## wurtz-stannite Li₂CdGeO₄
a calculation of effective masses (r²SCAN on HSE06's structure, without spin-orbit coupling) results
energy separation between the highest and second-highest valence bands at the VBM k-point: 0.00 eV

## ZnGaTiN3 [P21]
r²SCAN results
magnetic moment per atom: 0.00 Bohr magnetons per atom